{"formula": "α-quartz SiO2", "case": "-3% equibiaxial strain in (0001)", "xc": "MACE-MPA-0 (machine-learned potential)", "total energy per atom referenced to zero strain [meV/atom]": 6.741, "avg. in-plane stress (+ = tension) [GPa]": -2.798}
{"formula": "HfSSe", "sg": "P3m1", "xc": "PBE0", "computed smallest direct gap [eV]": 3.165}